Calculated properties

We ran DFT (r2SCAN) on NiSi2N3 (Cmc21) and found that its largest atomic magnetic moment is 0.90 μ_B, its saturation magnetic polarisation J_s is 0.20 T and its energy gain of the FM state over the most stable alternative spin configuration is 3 meV per magnetic atom.
We ran the RPA on the bulk modulus (on r²SCAN's orbitals) on Ti7Ru6Os3Sb4 (R-3m) and found that its bulk modulus in the random-phase approximation is 230 GPa.
When GaRuO4 (P21/c) is calculated with r²SCAN+rVV10, the mass per unit volume is 6.34 g/cm³ and the E_coh is 5.04 eV per atom.
When KTi(CN2)2 (R-3m) is calculated with DFT (r2SCAN), the modulus of rigidity (G) is 26 GPa and the modulus of elasticity in tension is 70 GPa.
When CuHfTaTe5 (P21/c) is calculated with r²SCAN+rVV10, the mass per unit volume is 7.65 g/cm³, the signed distance to the hull of all other phases (positive above) is 34 meV per atom and the E_coh is 4.50 eV per atom.
When SrLa2CuO5 (P4/mmm) is calculated with DFT (r2SCAN), the formation energy from the elements is -2.82 eV per atom.
When TiMo4Ga2 (P-1) is calculated with DFT (r2SCAN), the formation energy from the elements is -0.23 eV per atom.
When PtSc2S4 (P-1) is calculated with r²SCAN+rVV10, the V/N is 20.3 Å^3/atom.
We ran DFT (r2SCAN) on MnAlSn (Cmcm) and found that its magnetization M is 0.00 μ_B/atom.
When MgMoF8 (P-1) is calculated with r²SCAN+rVV10, the mass per unit volume is 3.64 g/cm³, the signed distance to the hull of all other phases (positive above) is 38 meV per atom and the E_coh is 4.51 eV per atom.
When NiInGaO4 (C2/c) is calculated with r²SCAN+U, the magnetization M is 0.00 μ_B/atom.
When VGaSi2 (C2) is calculated with DFT (r2SCAN), the V/N is 14.3 Å^3/atom.